DFT results

At the PBE level, BiSbNb₂Cl₁₆ [C2] (remark: doubtful: it includes the strain energy of another functional's geometry) shows a mixing enthalpy with respect to P2 BiNbCl₈ and P2 SbNbCl₈ of -0.197 meV atom⁻¹.